Computed values

compound, system, theory, remark, transition level (+/-) below E_c [eV]
low-density amorphous InGaZnO4 (5.24 g/cm³) with one O atom replaced by Cl, O site originally coordinated by two Zn at 1.99 and 2.00 Å and two In at 2.05 and 2.16 Å, DFT (r2SCAN), "a learned potential made the glass; not checked against measurements; one site in one model; the ion has left its site, so it's more like an interstitial near a neutral vacancy; includes a lasting rearrangement of the glass; in a larger cell the conduction band may take its electrons", -0.90